Simulation summary

Q: What does r²SCAN give for Zr6CSb [R-3]?
A: The phonon-limited basal-plane resistivity at 300 K is 67.06 μΩ·cm, the phonon-limited resistivity along the c axis at 300 K is 56.91 μΩ·cm, the electron-phonon coupling constant λ is 0.276 and the electron mean free path at 300 K is 5.203 nm.

Task: estimate the r²SCAN result for BaPd2P2 [I4/mmm, no. 139].
Answer: phonon-limited basal-plane resistivity at 300 K 55.67 μΩ·cm, phonon-limited resistivity along the c axis at 300 K 180.3 μΩ·cm, electron-phonon coupling constant λ 1.365 and electron mean free path at 300 K 2.028 nm

Task: estimate the GGA-PBEsol result for HfZrMoN3 [P63mc, no. 186] (remark: doubtful).
Answer: phonon-limited basal-plane resistivity at 300 K 110.5 μΩ·cm, phonon-limited resistivity along the c axis at 300 K 247.6 μΩ·cm, electron-phonon coupling constant λ 1.320 and electron mean free path at 300 K 1.381 nm

Q: What does r²SCAN give for TiNbCN [P-3m1] (on the lattice of TiMoCN)?
A: The phonon-limited basal-plane resistivity at 300 K is 44.49 μΩ·cm, the phonon-limited resistivity along the c axis at 300 K is 52.27 μΩ·cm, the electron-phonon coupling constant λ is 0.390 and the electron mean free path at 300 K is 5.230 nm.